Calculated properties

HgGeS (space group P21/m), temperature: 600, bands: hse06, doping: 20 by Boltzmann transport at a constant relaxation time (r²SCAN's bands fitted to HSE06's, with spin-orbit coupling) → thermopower at 600 K for electron doping of 10²⁰ cm⁻³ within the constant scattering time approximation -123 μV K⁻¹, inertial (conductivity) effective mass at 600 K with 10²⁰ electrons/cm³ 0.14 m0, n-type N_v*K* at 600 K and a carrier density of 10²⁰ cm⁻³ 7.7, peak thermoelectric power factor (PF) for electrons at 600 K with a constant relaxation time of 10 fs 36.1 μW/(cm K²), best-axis power factor S²σ at optimal electron doping at 600 K for a relaxation time of 10 fs 71.7 μW/(cm K²), n-type power factor anisotropy at 600 K (best-axis peak over worst-axis value at the same doping) 5.7
WSi2 (tungsten disilicide) (space group C222, #21) by Boltzmann transport at a constant relaxation time (r²SCAN's bands fitted to HSE06's, with spin-orbit coupling) → thermopower at 600 K for electron doping of 10²⁰ cm⁻³ within the constant scattering time approximation -116 μV K⁻¹, conductivity effective mass at a hole concentration of 10²⁰ cm⁻³ and 600 K 0.55 m0, CRTA Seebeck coefficient α at a p-type carrier density of 10²⁰ cm⁻³ and 600 K 78 μV K⁻¹, n-type power factor anisotropy at 600 K (best-axis peak over worst-axis value at the same doping) 216.9, ratio of the maximum p-type power factor along the best axis to the worst-axis power factor at the same carrier concentration and 600 K 1000, n-type N_v*K* at 600 K and a carrier density of 10²⁰ cm⁻³ 3.3